Simulation summary

When substitutional Pb on the Ga site (next to 4 N) in monoclinic Ga3Al2N4P (space group Cm) (1 of 9 replaced) is calculated with SOGGA, the DOS near EF (about ±0.4 eV) is 0.116 states/eV per atom.
When substitutional Ta on the Mg site in tetragonal MgV2O4 (space group I41/amd) (1 of 4 replaced) is calculated with r2SCAN+D3(BJ) (remark: not the ground state; doubtful: the cell's symmetry or starting geometry may have kept it from a lower structure), the DOS near EF (about ±0.4 eV) is 0.336 states/eV per atom.
When hexagonal Mg2Pd3Sn3 (space group P63/mcm) is calculated with BEEF-vdW, the DOS near EF (about ±0.4 eV) is 0.348 states/eV per atom.
We ran HSE12s on a neutral Pd vacancy in trigonal ScPd2AgGa2 (space group P-3m1) (supercell of 36 atoms) and found that its DOS near EF (about ±0.4 eV) is 0.362 states/eV per atom.